First-principles data

1. Sb4SSeTe4 (space group R3m): HSE06 theoretical E_g (direct) 0.223 eV
2. Cd4ZnSeTe4 (space group R3m): r2SCANh theoretical E_g (direct) 1.395 eV
3. CaS2O5 (space group C2/c): HSE06 theoretical E_g (direct) 5.455 eV
4. Zn4SSe3 (space group Amm2), uniaxially strained by -0.5% along [010]: GLLB-SC theoretical E_g (direct) 2.467 eV
5. CsAlAsH (space group P3m1): HSE06 theoretical E_g (direct) 2.687 eV
6. MgB2GeO6 (space group R-3), +3% shear deformation between [1-100] and [0001]: evGW0@r2SCAN theoretical E_g (direct) 8.117 eV
7. Rb2PdH6 (space group Fm-3m): r2SCAN theoretical E_g (direct) 3.849 eV
8. MgAu2F12 (space group P-4m2), at 2 gigapascals: LDA theoretical E_g (direct) 1.265 eV
9. carbon diselenide (space group R-3c): SCAN theoretical E_g (direct) 2.417 eV
10. AlIn3Br12 (space group C2), +0.8% (100) biaxial strain: sX-LDA theoretical E_g (direct) 3.583 eV
11. InB3P3As (space group Cm), -0.5% biaxial strain in the (001) plane: HSE06 (remark: doubtful) theoretical E_g (direct) 0.823 eV
12. Pd3V2S8 (space group P-3m1): PBEsol theoretical E_g (direct) 1.320 eV
13. SnGeO4 (space group Cmmm), under biaxial strain of +2.4% in the (100) plane, other dimensions fixed: TPSS theoretical E_g (direct) 0.485 eV
14. rosiaite-type lead metaantimonate, uniaxially strained by +1.5% along [1-100]: HSE06@PBE theoretical E_g (direct) 3.418 eV
15. Li3NbS2Se2 (space group Cmm2): PBEsol theoretical E_g (direct) 2.744 eV
16. SPF3 (space group Pnma): B1WC theoretical E_g (direct) 4.264 eV
17. chalcopyrite cadmium silicon arsenide (space group I-42d), uniaxially strained by +2% along [001]: sX-LDA theoretical E_g (direct) 1.128 eV; vs experiment: unstrained CdSiAs2 (chalcopyrite, I-42d): band gap 1.55 eV
18. cadmium hafnate (space group R-3), at 6 gigapascals: HSEsol theoretical E_g (direct) 4.867 eV
19. Sr2CaBr6 (space group C2/m), uniaxially strained by -1.5% along [001]: rev-vdW-DF2 theoretical E_g (direct) 4.103 eV
20. cadmium selenide (space group P63/mmc): HSE06 (remark: doubtful) theoretical E_g (direct) 0.868 eV; vs experiment: CdSe (wurtzite, P63mc): band gap 1.75 eV (300 K)
21. Sr3ZrTi2O9 (space group P-3m1): TASK theoretical E_g (direct) 3.364 eV
22. C2F6Hg2O6Se2 (space group P-1), at 1.5 gigapascals: DD-r2SCANH theoretical E_g (direct) 5.860 eV
23. Sr2ScIn3O8 (space group R-3m), constrained to the Sr2In3GaO8 lattice: evGW0@r2SCAN theoretical E_g (direct) 4.019 eV
24. Cs2TaOI5 (space group I4mm): GW (G0W0 from HSE06) theoretical E_g (direct) 3.402 eV